Simulation summary

We ran r2SCAN+U+rVV10 on Fe(CF₃SO₃)₂·6H₂O (P1̄) and found that its site moments (Fe) is 3.51 μB.
We ran DFT-r2SCAN on Ba12RhAu6 (R-3) and found that its field gradient Vzz (Au) is 13.7 ×10²¹ V/m², its field gradient's asymmetry (Au) is 0.89, its quadrupole coupling size (Au) is 181 MHz and its highest NQR line (Au) is 101 MHz.
When chalcopyrite CuAlS₂ is calculated with GW (G0W0 from r2SCAN), the calculated band gap is 3.3 eV. As measured, it has a band gap of 3.45 eV.
When V6MnFe (I4/mmm) is calculated with r2SCAN + SOC, the magnetic anisotropy constant is -0.36 MJ/m³ and the magnetic anisotropy energy is -0.038 meV per magnetic atom.
When the neutral iridium vacancy in intermetallic Co₂NiIrAl₄ (R3̄m) (Ir-rich regime) is calculated with DFT-r2SCAN (remark: ends as Co on Ir's site beside a vacancy of Co), the formation energy is 2.0 eV.
When Nd₂GeCl₂ (P3̄m1) is calculated with r2SCAN+rVV10 shifted to the HSE06 gap (remark: 4f levels left out), the direct absorption at 589 nm is 35 per μm.
When aluminum substituting for germanium in K₂Ge(IO₃)₆ (R3̄) (assuming phase equilibrium with the bulk decomposition products) is calculated with r2SCAN with HSE06 band edges, the formation energy with Fermi level at valence band top (charge 0) is 0.70 eV and the formation energy with Fermi level at valence band top (charge -1) is 1.54 eV.
We ran r2SCAN+rVV10 on the monolayer SnSe₂/NiSi₂(111) interface and found that its change of vacuum level on adding the sheet is 0.327 eV.
When Ag₇AsS₆ (P2₁3) (geometry: r2SCAN) is calculated with G0W0 from r2SCAN, the calculated least direct gap is 1.68 eV.
We ran r2SCAN+rVV10 on TeS (P2₁2₁2₁) and found that its rms displacement at 298 K (Te, a) is 0.156 Å, its rms displacement at 298 K (Te, b) is 0.193 Å, its rms displacement at 298 K (Te, c) is 0.174 Å, its rms displacement at 298 K (S, a) is 0.187 Å, its rms displacement at 298 K (S, b) is 0.202 Å and its rms displacement at 298 K (S, c) is 0.191 Å.
When NiAuO2 (R-3m) is calculated with r2SCAN+U, the field gradient Vzz (Au) is -27.3 ×10²¹ V/m² and the field gradient's asymmetry (Au) is 0.00.
When SrV6O11 (P21/m) is calculated with r2SCAN+U, the energy above hull is 5 meV/atom.
When molybdenum substituting for arsenic in SrAs₂O₆ (P3̄1m) is calculated with DFT-HSE06, the transition level above valence band (0/-1) is 4.59 eV and the transition level below conduction band (0/-1) is 1.00 eV.
When HfRhGa (P-62m) is calculated with DFT-r2SCAN, the lowest plasmon is 15.88 eV and the width of hyperbolic range is 0.00 eV.
When the Mössbauer hyperfine parameters of 197Au in gold rhodium tin sulfide AuRhSnS₃ (Cmcm) is calculated with DFT-r2SCAN, the quadrupole splitting (Au) is -3.67 mm/s, the field gradient Vzz (Au) is -30.2 ×10²¹ V/m² and the field gradient's asymmetry (Au) is 0.96.
We ran r2SCAN + SOC on intermetallic FeAl₂ (Cmcm) and found that its magnetic anisotropy field is 0.98 T.
We ran r2SCAN with HSE06 band edges on europium substituting for gallium in hexagonal GaN (defect formation energy minimized over growth conditions) and found that its formation energy with Fermi level in mid gap is 2.28 eV.
We ran r2SCAN+rVV10 on the potassium mercury indium chloride KHgInCl₆ (P3̄1c) and found that its field gradient Vzz (Hg) is 2.69 ×10²¹ V/m² and its field gradient's asymmetry (Hg) is 0.00.
When TiCr3Ga2C2 (P3m1) is calculated with r2SCAN + SOC, the magnetic anisotropy constant is -0.079 MJ/m³ and the magnetic anisotropy energy is -0.016 meV per magnetic atom.
We ran DFT-r2SCAN on the Mössbauer hyperfine parameters of 197Au in intermetallic PdPtAuIn (Pmmm) and found that its quadrupole splitting (Au) is -1.70 mm/s, its field gradient Vzz (Au) is -15.5 ×10²¹ V/m² and its field gradient's asymmetry (Au) is 0.46.
We ran DFT-r2SCAN on intermetallic HfPdPtZn (I4̄m2) and found that its field gradient Vzz (Pt) is -15.0 ×10²¹ V/m², its field gradient's asymmetry (Pt) is 0.00 and its field gradient Vzz (Zn) is 0.02 ×10²¹ V/m².
When intermetallic Sc₄IrCu₃ (P4/mmm) is calculated with DFT-r2SCAN, the field gradient Vzz (Ir) is -1.02 ×10²¹ V/m² and the field gradient's asymmetry (Ir) is 0.00.
We ran DFT-r2SCAN on intermetallic Hf₃Fe₂Ru (P4/mmm) and found that its mean spins by Hirshfeld partitioning (Fe) is 1.05 μB.
When Ba₄AsS₂ (Cmcm) is calculated with DFT-HSE06, the calculated band gap is 0.3 eV.
When the strontium phosphide Sr₃P₂ (Ia3̄) (absolute temperature 300 K) is calculated with r2SCAN+rVV10, the median free path (heat carriers) is 81 nm and the median lifetime (heat carriers) is 31 ps.
We ran DFT-r2SCAN on MgAu2F12 (C2/c) and found that its field gradient Vzz (Au) is -3.03 ×10²¹ V/m² and its field gradient's asymmetry (Au) is 0.29.
When the barium zinc iodide Ba₂Zn₂I (R3̄m) is calculated with r2SCAN+rVV10, the plasma frequency is 2.65 eV, the rms Fermi velocity is 3.67 ×10⁵ m/s, the resistivity times mean free path is 30.7 ×10⁻¹⁶ Ω m², the lowest plasma frequency is 0.71 eV, the highest plasma frequency is 3.21 eV and the resistivity times mean free path along best axis is 21.6 ×10⁻¹⁶ Ω m².
We ran DFT-HSE06 on hcp Er and found that its lattice constant a is 3.576 Å and its lattice constant c is 5.756 Å. Experiment gives it a = 3.539, c = 5.601 Å (hcp, 293 K).
When a film of Ag₂SiS₃(101̄) [P2₁/c] on Si(111) [Fd3̄m] is calculated with r2SCAN+rVV10, the work of separation is 1.55 J/m² and the interface dipole is -0.03 eV.
We ran r2SCAN with HSE06 band edges on W on Ta's site in Na2Ta4O11 (R-3c) (site 6b at 0 0 0, in the growth that favours it most) and found that its formation energy with Fermi level at valence band top (charge +1) is -3.35 eV, its formation energy with Fermi level at valence band top (charge 0) is 0.72 eV, its formation energy with Fermi level at valence band top (charge -1) is 5.00 eV, its formation energy with Fermi level at valence band top (charge -2) is 9.58 eV and its formation energy with Fermi level at valence band top (charge -3) is 14.21 eV.
We ran r2SCAN + SOC on LaMnOSe₂ (C2/m) and found that its magnetic anisotropy constant is 0.47 MJ/m³, its magnetic anisotropy energy is 0.29 meV per magnetic atom, its magnetic anisotropy field is 2.5 T, its magnetic hardness parameter is 1.60 and its bound on the energy product is 45 kJ/m³.
We ran DFT-r2SCAN on intermetallic SrIrZn (Imma) and found that its quadrupole coupling size (Ir) is 507 MHz and its highest NQR line (Ir) is 254 MHz.